According to r2SCAN+U, CoTaNb2O5 (space group Amm2, No. 38) (remark: the magnetic order is undecided) has a magnetic moment per atom of 0.3 Bohr magnetons per atom. According to r2SCAN+rVV10, ordered YSe0.75S0.25 (space group I4/mmm, No. 139) has a magnetic moment per atom of 0.0 Bohr magnetons per atom. According to HSE06 hybrid DFT, CuBSe2 (space group Pna21) has a magnetic moment per atom of 0.0 Bohr magnetons per atom. At the r2SCAN meta-GGA level, CaLaZnNbN4 (space group I-4, No. 82) shows a magnetic moment per atom of 0.0 Bohr magnetons per atom. At the r2SCAN meta-GGA level, Na4PoO5 (space group P-1) shows a magnetic moment per atom of 0.0 Bohr magnetons per atom. According to r2SCAN meta-GGA, ordered Hf0.75Ti0.25 (space group P63/mmc, No. 194) has a magnetic moment per atom of 0.0 Bohr magnetons per atom. At the r2SCAN meta-GGA level, Gd2Au4O9 (space group P42/mnm) (remark: the magnetic order is undecided) shows a magnetic moment per atom of 0.0 Bohr magnetons per atom. According to r2SCAN meta-GGA, HfTa7Ge8As7Se (space group P4mm, No. 99) has a magnetic moment per atom of 0.0 Bohr magnetons per atom. According to r2SCAN meta-GGA, VRuIr6 (space group P4332, No. 212) has a magnetic moment per atom of 0.0 Bohr magnetons per atom. According to HSE06 hybrid DFT, BeS2 (space group P-421m, No. 113) has a magnetic moment per atom of 0.0 Bohr magnetons per atom. According to r2SCAN meta-GGA, K6NaMg7H8F13 (space group Pmm2, No. 25) has a magnetic moment per atom of 0.0 Bohr magnetons per atom. At the HSE06 hybrid DFT level, LiAu (space group F-43m, No. 216) shows a magnetic moment per atom of 0.0 Bohr magnetons per atom. According to r2SCAN meta-GGA, Al2WN4 (space group I-42d) has a magnetic moment per atom of 0.0 Bohr magnetons per atom. At the r2SCAN meta-GGA level, MgSc2TiN4 (space group P4/mmm, No. 123) (remark: the magnetic order is undecided) shows a magnetic moment per atom of 0.0 Bohr magnetons per atom. At the r2SCAN+rVV10 level, Cs2ZnSnTe4 (space group C2/c, No. 15) shows a magnetic moment per atom of 0.0 Bohr magnetons per atom. According to HSE06 hybrid DFT, CsZnP (space group Cmcm) has a magnetic moment per atom of 0.0 Bohr magnetons per atom. At the r2SCAN meta-GGA level, KInOS (space group I212121) shows a magnetic moment per atom of 0.0 Bohr magnetons per atom. At the r2SCAN meta-GGA level, K2CuVSe2S2 (space group C2/c, No. 15) shows a magnetic moment per atom of 0.0 Bohr magnetons per atom. According to DFT (PBEsol), Y9HgTaMo5O32 (space group P2) has a magnetic moment per atom of 0.0 Bohr magnetons per atom. According to r2SCAN meta-GGA, LiScPtSi (space group F-43m, No. 216) has a magnetic moment per atom of 0.0 Bohr magnetons per atom. At the r2SCAN meta-GGA level, AlSi2C2N (space group P63mc, No. 186) shows a magnetic moment per atom of 0.0 Bohr magnetons per atom. At the r2SCAN meta-GGA level, LiInSi (space group F-43m, No. 216) shows a magnetic moment per atom of 0.0 Bohr magnetons per atom. At the r2SCAN meta-GGA level, HfTaAu (space group P4/nmm, No. 129) shows a magnetic moment per atom of 0.0 Bohr magnetons per atom. At the r2SCAN+rVV10 level, Ge3SeS2 (space group P21/m, No. 11) shows a magnetic moment per atom of 0.0 Bohr magnetons per atom. At the r2SCAN meta-GGA level, NaCaTiTaO6 (space group P-1, No. 2) shows a magnetic moment per atom of 0.0 Bohr magnetons per atom. According to r2SCAN meta-GGA, SrMgSnO4 (space group Pmc21, No. 26) has a magnetic moment per atom of 0.0 Bohr magnetons per atom. At the r2SCAN meta-GGA level, Mn8InSn3S16 (space group Pmmm, No. 47) shows a magnetic moment per atom of 0.0 Bohr magnetons per atom. At the DFT (PBEsol) level, MoZn2 (space group P63/mmc, No. 194) shows a magnetic moment per atom of 0.0 Bohr magnetons per atom. According to r2SCAN meta-GGA, VRe4N3 (space group P-6m2, No. 187) has a magnetic moment per atom of 0.0 Bohr magnetons per atom. At the r2SCAN meta-GGA level, Mg2CdS3 (space group Cmc21, No. 36) shows a magnetic moment per atom of 0.0 Bohr magnetons per atom. According to r2SCAN+rVV10, ordered In1.25Ga0.75Te5 (space group I-4, No. 82) has a magnetic moment per atom of 0.0 Bohr magnetons per atom. At the r2SCAN+rVV10 level, Y2PSe (space group P4/mmm, No. 123) shows a magnetic moment per atom of 0.0 Bohr magnetons per atom.